crystal, functional, nearest-neighbor Ir distance at the step foot [Å], q_Bader at the step foot [e], unsigned Hirshfeld atomic spin moment at the foot of the step [Bohr magnetons]
single Mo adatom at a close-packed step of Ir(100), r2SCAN+rVV10, 2.47, 0.98, 0.00